Calculated properties

ωB97M-V//ωB97X-D3(BJ) gives the unimolecular decomposition CF₂Br₂⁻ → F + CFBr₂⁻ in vacuum (remark: not checked against measurements) a dissociation energy D_0 of 3.71 eV.
ωB97M-V//ωB97X-D3(BJ) predicts that the gas-phase dissociation Si(iBu)Cl2⁻ → SiCl2⁻ + iBu (remark: not checked against measurements) has a dissociation energy D_0 of 3.06 eV.
ωB97M-V//ωB97X-D3(BJ) predicts that the gas-phase dissociation SiMe(NMe2)3⁺ → Si(NMe2)3⁺ + CH3 (remark: not checked against measurements) has a dissociation energy D_0 of 1.53 eV.
ωB97M-V//ωB97X-D3(BJ) predicts that the gas-phase dissociation ZrCpF2⁻ → ZrCpF⁻ + F (remark: not checked against measurements; a ground state's spin is unsure) has a dissociation energy D_0 of 6.71 eV.
ωB97M-V//ωB97X-D3(BJ) gives the dissociation of gaseous AlH₃(CO)⁻ into AlH₃⁻ and CO (remark: not checked against measurements) a dissociation energy D_0 of 0.80 eV.
ωB97M-V//ωB97X-D3(BJ) predicts that the gas-phase dissociation (CF3CO)2O⁺ → CF3C(O)OCO + CF3⁺ (parent molecule: trifluoroacetic anhydride) (remark: not checked against measurements) has a dissociation energy D_0 of 1.58 eV.
ωB97M-V//ωB97X-D3(BJ) gives the gas-phase dissociation CuCp(OH)⁺ → CuCp + OH⁺ (remark: not checked against measurements; the double hybrid and the other functionals disagree) a dissociation energy D_0 of 7.57 eV.
ωB97M-V//ωB97X-D3(BJ) gives removal of one neutral bromine atom from WBr₃⁺ in vacuum to leave WBr₂⁺ (remark: not checked against measurements; a ground state's spin is unsure) a dissociation energy D_0 of 3.56 eV.
ωB97M-V//ωB97X-D3(BJ) gives the gas-phase dissociation Hdmamp⁺ → CH2NMe2 + (CH3)2COH⁺ (parent molecule: 1-dimethylamino-2-methyl-2-propanol) (remark: not checked against measurements) a dissociation energy D_0 of 1.83 eV.
ωB97M-V//ωB97X-D3(BJ) predicts that the gas-phase dissociation LaMeCl2⁺ → LaCl2 + CH3⁺ (remark: not checked against measurements) has a dissociation energy D_0 of 4.45 eV.
ωB97M-V//ωB97X-D3(BJ) gives removal of one neutral chlorine atom from POCl₃⁺ in vacuum to leave POCl₂⁺ (remark: not checked against measurements) a dissociation energy D_0 of 1.54 eV.
ωB97M-V//ωB97X-D3(BJ) gives the dissociation of rearranged FeOCl₂⁺ into FeCl₂ and O⁺ in the gas phase (remark: not checked against measurements; the double hybrid and the other functionals disagree; unsure, as CCSD(T) disagrees) a dissociation energy D_0 of 5.66 eV.
ωB97M-V//ωB97X-D3(BJ) predicts that the H⁻ + WO dissociation channel of isolated W(O)H⁻ (remark: not checked against measurements; a ground state's spin is unsure) has a dissociation energy D_0 of 3.38 eV.
ωB97M-V//ωB97X-D3(BJ) predicts that removal of one neutral iodine atom from CoI(CO)⁺ in vacuum to leave Co(CO)⁺ (remark: not checked against measurements; a ground state's spin is unsure) has a dissociation energy D_0 of 1.63 eV.
ωB97M-V//ωB97X-D3(BJ) predicts that the splitting of the free LaH⁺ molecular ion into a singly charged lanthanum cation and a neutral hydrogen atom (remark: not checked against measurements; an atom's spin-orbit lowering may be too small) has a dissociation energy D_0 of 2.71 eV.
ωB97M-V//ωB97X-D3(BJ) gives the gas-phase dissociation NbO(NH2)3⁻ → Nb(NH2)3⁻ + O (remark: not checked against measurements; a ground state's spin is unsure) a dissociation energy D_0 of 7.80 eV.
ωB97M-V//ωB97X-D3(BJ) predicts that the gas-phase dissociation GeMe(OH)⁻ → GeMe + OH⁻ (remark: not checked against measurements) has a dissociation energy D_0 of 2.90 eV.
ωB97M-V//ωB97X-D3(BJ) predicts that the gas-phase dissociation AlMe2(OiPr)⁻ → AlMe(OiPr)⁻ + CH3 (remark: not checked against measurements; the ion is at best metastable) has a dissociation energy D_0 of 2.26 eV.
ωB97M-V//ωB97X-D3(BJ) gives the gas-phase unimolecular decomposition of the AlHI cation to AlH + I⁺ (remark: not checked against measurements) a dissociation energy D_0 of 5.27 eV.
ωB97M-V//ωB97X-D3(BJ) gives the gas-phase unimolecular decomposition of the VOCl cation to VCl + O⁺ (remark: not checked against measurements) a dissociation energy D_0 of 11.18 eV.
ωB97M-V//ωB97X-D3(BJ) gives the unimolecular decomposition SnF(NH₂)₂⁻ → F + Sn(NH₂)₂⁻ in vacuum (remark: not checked against measurements) a dissociation energy D_0 of 5.65 eV.
ωB97M-V//ωB97X-D3(BJ) predicts that the gas-phase dissociation Si(OMe)3(OtBu)⁺ → Si(OMe)3 + OtBu⁺ (rearranged) (remark: not checked against measurements) has a dissociation energy D_0 of 2.14 eV.
ωB97M-V//ωB97X-D3(BJ) gives the gas-phase dissociation c-C4HF7⁺ (rearranged) → c-C4F7 + H⁺ (parent molecule: heptafluorocyclobutane) (remark: not checked against measurements) a dissociation energy D_0 of 6.63 eV.
ωB97M-V//ωB97X-D3(BJ) predicts that the gas-phase dissociation SiF3(hfac)⁺ (rearranged) → SiF3 + hfac⁺ (rearranged) (hfac: hexafluoroacetylacetonato) (remark: not checked against measurements) has a dissociation energy D_0 of 4.24 eV.
ωB97M-V//ωB97X-D3(BJ) gives the gas-phase dissociation IrF(NH2)⁻ → IrF + NH2⁻ (remark: not checked against measurements; includes a large, rough spin-orbit shift) a dissociation energy D_0 of 4.85 eV.
ωB97M-V//ωB97X-D3(BJ) gives the gas-phase dissociation ZnCl2(C2H4)⁺ (in loosely held pieces) → ZnCl2 + C2H4⁺ (remark: not checked against measurements; DFT may falsely share the charge between the ion's pieces) a dissociation energy D_0 of 0.71 eV.
ωB97M-V//ωB97X-D3(BJ) gives the gas-phase dissociation ZnMe(NC4H8)⁺ → Zn(NC4H8) + CH3⁺ (ligand: pyrrolidino) (remark: not checked against measurements) a dissociation energy D_0 of 5.95 eV.
ωB97M-V//ωB97X-D3(BJ) gives the gas-phase dissociation Mo(vinyl)F5⁻ → Mo(vinyl)F4⁻ + F (remark: not checked against measurements) a dissociation energy D_0 of 3.91 eV.
ωB97M-V//ωB97X-D3(BJ) gives the gas-phase unimolecular decomposition of the ZrOI cation to ZrO + I⁺ (remark: not checked against measurements; includes a large, rough spin-orbit shift; a ground state's spin is unsure; spin-contaminated) a dissociation energy D_0 of 6.57 eV.
ωB97M-V//ωB97X-D3(BJ) gives the gas-phase dissociation PH(SiH3)⁻ → P(SiH3)⁻ + H (remark: not checked against measurements) a dissociation energy D_0 of 3.47 eV.
ωB97M-V//ωB97X-D3(BJ) predicts that loss of NH₂ from gas-phase Ru(NH₂)₃⁺ to form Ru(NH₂)₂⁺ (remark: not checked against measurements; a ground state's spin is unsure) has a dissociation energy D_0 of 2.94 eV.
ωB97M-V//ωB97X-D3(BJ) predicts that the gas-phase dissociation CrH⁻ → Cr⁻ + H (remark: not checked against measurements; a ground state's spin is unsure; spin-contaminated) has a dissociation energy D_0 of 2.15 eV.